DFT results

Within DFT (r2SCAN), SrPd2P2 in P4/mmm is found to have an imaginary part of the interband dielectric function at 3 eV of 6.6 and an imaginary part of the interband dielectric function at 5 eV of 6.9. Within DFT (r2SCAN), BaMgPt in P4/nmm is found to have an imaginary part of the interband dielectric function at 3 eV of 12 and an imaginary part of the interband dielectric function at 5 eV of 3.4. Within DFT (r2SCAN), CaRh6In5 in Cmmm is found to have an imaginary part of the interband dielectric function at 3 eV of 10 and an imaginary part of the interband dielectric function at 5 eV of 8.2. Within DFT (r2SCAN), Y3IrCu3 in C2/m is found to have an imaginary part of the interband dielectric function at 3 eV of 11 and an imaginary part of the interband dielectric function at 5 eV of 6.0. Within DFT (r2SCAN), SrAg4P2 in R-3m is found to have an imaginary part of the interband dielectric function at 0.5 eV of 7.7, an imaginary part of the interband dielectric function at 0.75 eV of 4.3, an imaginary part of the interband dielectric function at 1 eV of 3.7, an imaginary part of the interband dielectric function at 1.25 eV of 4.2, an imaginary part of the interband dielectric function at 1.5 eV of 6.2 and an imaginary part of the interband dielectric function at 2 eV of 20. Within DFT (r2SCAN), LaCuIn5 in P4/mmm is found to have an imaginary part of the interband dielectric function at 0.5 eV of 108, an imaginary part of the interband dielectric function at 0.75 eV of 67, an imaginary part of the interband dielectric function at 1 eV of 33, an imaginary part of the interband dielectric function at 1.25 eV of 34, an imaginary part of the interband dielectric function at 1.5 eV of 33 and an imaginary part of the interband dielectric function at 2 eV of 22. Within DFT (r2SCAN), HfPd3Zn2 in P-3m1 is found to have an imaginary part of the interband dielectric function at 3 eV of 9.6 and an imaginary part of the interband dielectric function at 5 eV of 8.1. YAg in Pnma was studied in DFT (r2SCAN), where its imaginary part of the interband dielectric function at 3 eV equals 8.0 and its imaginary part of the interband dielectric function at 5 eV equals 3.7. ScAuIn in P63/mmc was studied in DFT (r2SCAN), where its imaginary part of the interband dielectric function at 0.5 eV equals 55, its imaginary part of the interband dielectric function at 0.75 eV equals 17, its imaginary part of the interband dielectric function at 1 eV equals 16, its imaginary part of the interband dielectric function at 1.25 eV equals 19, its imaginary part of the interband dielectric function at 1.5 eV equals 22 and its imaginary part of the interband dielectric function at 2 eV equals 18. PtCu2Zn in Pmmn was studied in DFT (r2SCAN), where its imaginary part of the interband dielectric function at 0.5 eV equals 99, its imaginary part of the interband dielectric function at 0.75 eV equals 50, its imaginary part of the interband dielectric function at 1 eV equals 23, its imaginary part of the interband dielectric function at 1.25 eV equals 16, its imaginary part of the interband dielectric function at 1.5 eV equals 14 and its imaginary part of the interband dielectric function at 2 eV equals 17. Within DFT (r2SCAN), Co3PtAl4 in P4/mmm is found to have an imaginary part of the interband dielectric function at 0.5 eV of 32, an imaginary part of the interband dielectric function at 0.75 eV of 26, an imaginary part of the interband dielectric function at 1 eV of 15, an imaginary part of the interband dielectric function at 1.25 eV of 16, an imaginary part of the interband dielectric function at 1.5 eV of 17 and an imaginary part of the interband dielectric function at 2 eV of 14. Within DFT (r2SCAN), V6BC3 in P21/m is found to have an imaginary part of the interband dielectric function at 3 eV of 17 and an imaginary part of the interband dielectric function at 5 eV of 12. Within DFT (r2SCAN), Mg4Ni3Cu in P4/mmm is found to have an imaginary part of the interband dielectric function at 3 eV of 13 and an imaginary part of the interband dielectric function at 5 eV of 4.1. ScPt5Ga in P4/mmm was studied in DFT (r2SCAN), where its imaginary part of the interband dielectric function at 0.5 eV equals 21, its imaginary part of the interband dielectric function at 0.75 eV equals 30, its imaginary part of the interband dielectric function at 1 eV equals 29, its imaginary part of the interband dielectric function at 1.25 eV equals 21, its imaginary part of the interband dielectric function at 1.5 eV equals 22 and its imaginary part of the interband dielectric function at 2 eV equals 32. YbPdAuSi2 in I-4m2 was studied in DFT (r2SCAN), where its imaginary part of the interband dielectric function at 0.5 eV equals 82, its imaginary part of the interband dielectric function at 0.75 eV equals 54, its imaginary part of the interband dielectric function at 1 eV equals 27, its imaginary part of the interband dielectric function at 1.25 eV equals 21, its imaginary part of the interband dielectric function at 1.5 eV equals 16 and its imaginary part of the interband dielectric function at 2 eV equals 9.9. Within DFT (r2SCAN), CaCu6Sn2 in P4/mmm is found to have an imaginary part of the interband dielectric function at 3 eV of 7.5 and an imaginary part of the interband dielectric function at 5 eV of 6.1.